{"formula": "hafnium monosilicide on top of silicon(100), with Al segregated at the interface", "xc": "r²SCAN with HSE06 band edges", "remark": "this method failed a lab check: a barrier's change on adding atoms", "Schottky barrier to the conduction band [eV]": 0.522, "Schottky barrier to the valence band [eV]": 0.597}
{"formula": "6H silicon carbide (10-10) covered by CaAg(010) (Cmcm)", "xc": "r²SCAN+rVV10 with HSE06 band edges", "remark": "this method failed a lab check: a barrier's change between two metals on one substrate", "Schottky barrier to the conduction band [eV]": 1.70, "Schottky barrier to the valence band [eV]": 1.21}
{"formula": "P63/mmc Ti2AlC(0001) on Pnnm InS(101)", "xc": "r²SCAN+rVV10 with HSE06 band edges", "remark": "this method failed a lab check: a barrier's change between two metals on one substrate", "Schottky barrier to the conduction band [eV]": 0.689, "Schottky barrier to the valence band [eV]": 1.20}
{"formula": "iron diarsenide (101) (Pnnm) covered by titanium aluminide (001) (P4/mmm)", "xc": "r²SCAN+rVV10 with HSE06 band edges", "remark": "this method failed a lab check: a barrier's change between two metals on one substrate", "Schottky barrier to the conduction band [eV]": 0.589, "Schottky barrier to the valence band [eV]": 0.734}
{"formula": "calcium sulfate (010) (Cmcm) covered by zirconium monosulfide (001) (P4/nmm)", "xc": "r²SCAN+rVV10 with HSE06 band edges", "remark": "this method failed a lab check: a barrier's change between two metals on one substrate", "Schottky barrier to the conduction band [eV]": 2.89, "Schottky barrier to the valence band [eV]": 5.33}
{"formula": "boron subphosphide (01-12) (R-3m) covered by iridium(110) (Fm-3m)", "xc": "r²SCAN+rVV10 with HSE06 band edges", "remark": "this method failed a lab check: a barrier's change between two metals on one substrate", "Schottky barrier to the conduction band [eV]": 1.50, "Schottky barrier to the valence band [eV]": 1.70}
{"formula": "rhodium(111) on a lithium carbonate (001) (zabuyelite type) substrate", "xc": "r²SCAN+rVV10 with HSE06 band edges", "Schottky barrier to the conduction band [eV]": 4.16}
{"formula": "ScAlN2(100) (Pmc21) [wurtzite (11-20)] covered by tantalum phosphide (101) (I41md), lattice match 2", "xc": "r²SCAN+rVV10 with HSE06 band edges", "remark": "this method failed a lab check: a barrier's change between two metals on one substrate", "Schottky barrier to the conduction band [eV]": 1.86, "Schottky barrier to the valence band [eV]": 2.35}
{"formula": "scandium disilicate (110) (C2/m) covered by MgAu(100) (Pm-3m)", "xc": "r²SCAN+rVV10 with HSE06 band edges", "remark": "this method failed a lab check: a barrier's change between two metals on one substrate", "Schottky barrier to the conduction band [eV]": 0.680, "Schottky barrier to the valence band [eV]": 5.71}
{"formula": "zinc selenide (110) (F-43m) covered by holmium monotelluride (100) (Fm-3m)", "xc": "r²SCAN+rVV10 with HSE06 band edges", "remark": "this method failed a lab check: a barrier's change between two metals on one substrate; 4f levels left out", "Schottky barrier to the conduction band [eV]": 0.456, "Schottky barrier to the valence band [eV]": 1.89}
{"formula": "tellurium(10-10) (P3121) covered by iridium(110) (Fm-3m)", "xc": "r²SCAN+rVV10 with HSE06 band edges", "remark": "this method failed a lab check: a barrier's change between two metals on one substrate", "Schottky barrier to the conduction band [eV]": 0.509, "Schottky barrier to the valence band [eV]": -0.0975}
{"formula": "AgScO2(01-12) (R-3m) covered by vanadium(100) (Im-3m)", "xc": "r²SCAN+rVV10 with HSE06 band edges", "remark": "this method failed a lab check: a barrier's change between two metals on one substrate", "Schottky barrier to the conduction band [eV]": 1.00, "Schottky barrier to the valence band [eV]": 2.52}
{"formula": "single-layer indium monoselenide contacted by Pt3Sn(111)", "xc": "r²SCAN+rVV10 with HSE06 band edges", "remark": "this method failed a lab check: a barrier's change between two contacts, against spectra", "Schottky barrier to the conduction band [eV]": 0.655, "Schottky barrier to the valence band [eV]": 1.76}
{"formula": "a-P0.5Y0.5O1.45N0.36/4H-SiC interface", "xc": "r²SCAN with hybrid band edges", "remark": "a learned potential made the glass; this method failed a lab check: barrier for electrons", "conduction band offset (CBO, barrier for electrons) [eV]": 2.35}
{"formula": "Fm-3m LaSb(100) on P42/nmc HgI2(001)", "xc": "r²SCAN+rVV10 with HSE06 band edges", "remark": "this method failed a lab check: a barrier's change between two metals on one substrate", "Schottky barrier to the conduction band [eV]": 0.253, "Schottky barrier to the valence band [eV]": 1.52}
{"formula": "tantalum digermanide on top of SiGe(110)", "xc": "r²SCAN with HSE06 band edges", "Schottky barrier to the conduction band [eV]": 0.587, "Schottky barrier to the valence band [eV]": 0.447}